According to optB88-vdW//rev-vdW-DF2, the step c-[CH2CH2CHCHCH](ad) → CpH(ad) + H(ad) on the (10-15) facet of Ru (remark: not checked against measurements) has a ΔE_rxn (species adsorbed separately) of -0.42 eV.
According to RPBE//rev-vdW-DF2, the reaction Mo((CH3)3CN)(N(CH3)2)* → Mo(N(CH3)2)* + (CH3)3CN* on Mo(111) (remark: this method puts whole depositions too far uphill) has a ΔE_rxn (species adsorbed separately) of 0.52 eV.